We ran r2SCAN+rVV10 on the reaction C2H5* → H* + C2H4(g) (β-hydride elimination; the group's β H atom goes to a surface N atom that is three or more bonds from its site) at two bonded surface atoms (In-C2H5 and N-H) on otherwise unpassivated InN(10-10) surface (1.61 nm² cell) and found that its d_H-N (new bond, final state) is 1.02 Å.